At the DFT-PBE level, KSbV2O8 in R-3 (remark: without LO-TO splitting) shows a highest optical phonon frequency at Γ of 1002 1/cm.